First-principles data

MoPtPdNi intermetallic [P4mm, tetragonal], (110) slab, 7.7-Å-thick slab
functional: HISS+SOC
DOS near E_F (about ±0.2 eV): 0.565 states/eV per atom